Simulation summary

* HfNb2Ga4 (space group No. 71): PBEsol electronic density of states near the Fermi level (within about 0.2 eV) 0.263 states/eV per atom
* Y2Co5P2 (space group No. 123): optB86b-vdW electronic density of states near the Fermi level (within about 0.2 eV) 0.613 states/eV per atom, spin polarization near the Fermi level -25.94 %, largest on-site spin moment 0.425 μ_B